Simulation summary

HSE06 hybrid DFT gives rhombohedral Ta2V3Cr (R-3m, rhombohedral) (remark: without LO-TO splitting) a highest Γ-point phonon frequency of 391 1/cm.
r²SCAN+D3(BJ) predicts that trigonal Hf2SnS2Se4 (P3m1, trigonal) ((0001)-plane biaxial strain: +3%, cell clamped out of plane) (remark: without LO-TO splitting) has a highest Γ-point phonon frequency of 310 1/cm.